AlPd2Y [P63/mmc, #194]; DFT (r2SCAN); Fermi-level density of states 0.54 per eV per atom
IrY3Se2 [Fddd, #70]; DFT (r2SCAN); Fermi-level density of states 0.64 per eV per atom
Ti5Sn [P-62m]; DFT (r2SCAN); Fermi-level density of states 1.00 per eV per atom
Mn2AlC [R3m]; DFT (r2SCAN); Fermi-level density of states 0.35 per eV per atom
In2Zn9Ca [R-3m, #166]; DFT (r2SCAN); Fermi-level density of states 0.33 per eV per atom
La2Ir3PdGe4 [P-4m2]; DFT (r2SCAN); Fermi-level density of states 0.61 per eV per atom
La5Co2Cu [I4/mcm]; DFT (r2SCAN); Fermi-level density of states 0.95 per eV per atom
V5Si4 [P41212]; DFT (r2SCAN); Fermi-level density of states 0.72 per eV per atom
Fe3ZrSi2 [C2/m, #12]; DFT (r2SCAN); Fermi-level density of states 0.40 per eV per atom
MgSr [C2/m, #12]; DFT (r2SCAN); Fermi-level density of states 0.71 per eV per atom
LaCo6Sn4 [P-6m2]; DFT (r2SCAN); Fermi-level density of states 0.35 per eV per atom
Ag2Y5Si2 [Cmce, #64]; DFT (r2SCAN); Fermi-level density of states 0.72 per eV per atom
Fr2PuO5 [P4/mmm]; r2SCAN+U; Fermi-level density of states 0.48 per eV per atom
RuNi4V [Cmcm, #63]; DFT (r2SCAN); Fermi-level density of states 0.57 per eV per atom
Y4SbPSe2 [P2/m, #10]; r2SCAN+rVV10; Fermi-level density of states 0.37 per eV per atom
RuNi5Cr2 [Immm, #71]; DFT (r2SCAN); Fermi-level density of states 0.96 per eV per atom
Sn2Pd3Sc [Cmmm, #65]; DFT (r2SCAN); Fermi-level density of states 0.40 per eV per atom
Ba6CuIn2N [C2/m]; DFT (r2SCAN); Fermi-level density of states 0.58 per eV per atom
MgTiRhPd [F-43m]; DFT (r2SCAN); Fermi-level density of states 0.70 per eV per atom
Ag2Sb [C2/m, #12]; DFT (r2SCAN); Fermi-level density of states 0.33 per eV per atom
Mn3TaHf2 [P63/mmc, #194]; DFT (r2SCAN); Fermi-level density of states 0.75 per eV per atom
Ca2MgAg4Ga3 [P-4m2]; DFT (r2SCAN); Fermi-level density of states 0.49 per eV per atom
InMg2Y2 [R-3m, #166]; DFT (r2SCAN); Fermi-level density of states 0.93 per eV per atom
ZnAg3Ba2 [Fmmm, #69]; DFT (r2SCAN); Fermi-level density of states 0.68 per eV per atom
Ni4AuGa3 [P4/mmm]; DFT (r2SCAN); Fermi-level density of states 0.54 per eV per atom
Ni4CaGe [Cmmm, #65]; DFT (r2SCAN); Fermi-level density of states 0.56 per eV per atom
Ta6NbIr [Cmmm]; DFT (r2SCAN); Fermi-level density of states 0.94 per eV per atom
Fe25Mo4 [I-43m, #217]; DFT (r2SCAN); Fermi-level density of states 0.97 per eV per atom
PtFe2Hf8 [C2/m, #12]; DFT (r2SCAN); Fermi-level density of states 0.74 per eV per atom
Nb3In2Se4S2 [P-6m2, #187]; r2SCAN+rVV10; Fermi-level density of states 0.31 per eV per atom
ZnRh3Ti2 [P4/mmm, #123]; DFT (r2SCAN); Fermi-level density of states 0.57 per eV per atom
Y5PS4 [I4/m, #87]; DFT (r2SCAN); Fermi-level density of states 0.43 per eV per atom